DFT results

Calculations on CrCuO3SSr2 (Pmmn) (up-down-up-down spin configuration) with DFT-PBEsol yield a largest spin moment on one atom of 2.662 μB and an energy relative to the parallel start of -2.220 meV per Cr atom.

Calculations on FeF3 (Pm-3m) (spins 90° spiral) with DFT (r2SCAN) yield a largest spin moment on one atom of 4.068 μB and an energy relative to the parallel start of -41.11 meV per Fe atom. As measured, FeF3 (pyrochlore, Fd-3m) has an ordered moment of 3.32 μB (for Fe, neutron diffraction).

Calculations on LuOPV (Pmma) (at the lattice parameters of LuVAsO) with WC yield a largest spin moment on one atom of 2.349 μB.

With PBEsol+U, we obtain for a sheet of NpSO5 (+1.2% biaxial strain in its plane) a largest spin moment on one atom of 0.783 μB.